Computed values

r2SCAN+rVV10 gives CoKBr$_{3}$ in R-3c a density of 4.24 g/cm³, a decomposition energy (negative if stable) of 46 meV atom⁻¹ and an E$_{coh}$ of 3.20 eV per atom.

r2SCAN+rVV10 predicts that Na$_{2}$KP in P6$_{3}$/mmc has a density of 1.75 g/cm³, a decomposition energy (negative if stable) of 90 meV atom⁻¹ and an E$_{coh}$ of 2.04 eV per atom.

rev-vdW-DF2 gives zinc germanium diarsenide in P-4m2 a density of 5.19 g/cm³ and a decomposition energy (negative if stable) of 23 meV atom⁻¹. When ZnGeAs2 (chalcopyrite, I-42d) is measured, the density is 5.327 g/cm³ (X-ray).

r²SCAN gives PtNiLa$_{4}$Sb$_{4}$ in P2$_{1}$/m (spin-restricted) a density of 7.49 g/cm³, an E$_{coh}$ of 4.93 eV per atom and a D(E$_{F}$) of 0.147 per eV per atom.

PBE gives Bi$_{2}$RbF$_{7}$ in P-1 a density of 5.38 g/cm³, a decomposition energy (negative if stable) of 59 meV atom⁻¹ and an E$_{coh}$ of 3.86 eV per atom.

r2SCAN+D4 gives LiYP2Se6 in R3 a density of 4.13 g/cm³ and a decomposition energy (negative if stable) of -22 meV atom⁻¹.

r²SCAN gives Al$_{2}$RuRe in P4/nmm a density of 10.26 g/cm³, a decomposition energy (negative if stable) of 6 meV atom⁻¹, an E$_{coh}$ of 5.84 eV per atom and a D(E$_{F}$) of 0.31 per eV per atom.

PBE gives MgPbSiO$_{4}$ in P1 a density of 4.82 g/cm³, a decomposition energy (negative if stable) of 53 meV atom⁻¹ and an E$_{coh}$ of 5.35 eV per atom.

r²SCAN gives strontium magnesium tetrafluoride in Cmc2$_{1}$ a density of 3.92 g/cm³, a decomposition energy (negative if stable) of 18 meV atom⁻¹ and an E$_{coh}$ of 5.19 eV per atom. Measurements on SrMgF4 (Cmcm) find a density of 3.9 g/cm³ (X-ray density, X-ray powder diffraction).

r²SCAN gives VW9 in I4/mmm a density of 18.10 g/cm³, a decomposition energy (negative if stable) of -5 meV atom⁻¹, an E$_{coh}$ of 7.68 eV per atom and a D(E$_{F}$) of 0.39 per eV per atom.

PBE gives Ir$_{3}$OsLaB$_{4}$ in P2 a density of 13.28 g/cm³, a decomposition energy (negative if stable) of 18 meV atom⁻¹, an E$_{coh}$ of 7.16 eV per atom and a D(E$_{F}$) of 0.33 per eV per atom.

r²SCAN predicts that Ba6ZnN3 in P63/m has a density of 4.64 g/cm³, a decomposition energy (negative if stable) of 77 meV atom⁻¹, an E$_{coh}$ of 3.28 eV per atom and a D(E$_{F}$) of 0.39 per eV per atom.

r2SCAN+U gives Cr$_{2}$Li$_{3}$O$_{5}$ in C2/m a density of 3.98 g/cm³, a decomposition energy (negative if stable) of 18 meV atom⁻¹ and a D(E$_{F}$) of 0.10 per eV per atom.

r²SCAN gives Ag$_{3}$TeI in R3 a density of 7.10 g/cm³, a decomposition energy (negative if stable) of 20 meV atom⁻¹ and an E$_{coh}$ of 2.59 eV per atom.

r²SCAN predicts that caesium tetrabromocadmate in I4/mmm has a density of 4.20 g/cm³, a decomposition energy (negative if stable) of -1 meV atom⁻¹ and an E$_{coh}$ of 2.76 eV per atom.

r²SCAN predicts that RuTiAgBaO$_{6}$ in P4mm has a density of 6.54 g/cm³, a decomposition energy (negative if stable) of 83 meV atom⁻¹ and an E$_{coh}$ of 5.34 eV per atom.

r²SCAN gives Ac3Bi2Sb in P-3m1 a density of 8.34 g/cm³, a decomposition energy (negative if stable) of 1 meV atom⁻¹, an E$_{coh}$ of 4.32 eV per atom and a D(E$_{F}$) of 0.018 per eV per atom.

r²SCAN gives B2 rubidium chloride a density of 3.30 g/cm³, a decomposition energy (negative if stable) of 21 meV atom⁻¹ and an E$_{coh}$ of 3.23 eV per atom. In the lab, RbCl (Fm-3m) shows a cohesive energy of 639 kJ/mol (heats of formation). In the lab, RbCl (cubic, Fm-3m) shows a density of 2.76 g/cm³ (298 K).

PBE gives Nb$_{3}$C$_{7}$ in Pmmm a density of 4.54 g/cm³, a decomposition energy (negative if stable) of 260 meV atom⁻¹, an E$_{coh}$ of 7.68 eV per atom and a D(E$_{F}$) of 0.29 per eV per atom.

r²SCAN predicts that scheelite-type BaMoO4 in I41/a has a density of 4.90 g/cm³, a decomposition energy (negative if stable) of -114 meV atom⁻¹ and an E$_{coh}$ of 5.91 eV per atom. In the lab, BaMoO4 (I41/a) shows a density of 4.975 g/cm³ (298 K).

r²SCAN gives LuSc2Pt4In in R-3m a density of 13.24 g/cm³, an E$_{coh}$ of 5.85 eV per atom and a D(E$_{F}$) of 0.52 per eV per atom.

r2SCAN+U gives KNiCoF6 in P4mm a density of 3.68 g/cm³.

PBE gives Co$_{2}$FeB in I-4 a density of 8.12 g/cm³, a decomposition energy (negative if stable) of 39 meV atom⁻¹, an E$_{coh}$ of 5.49 eV per atom and a D(E$_{F}$) of 0.89 per eV per atom.

r2SCAN+U gives CoCrVO7 in P1 a density of 3.43 g/cm³ and a decomposition energy (negative if stable) of 66 meV atom⁻¹.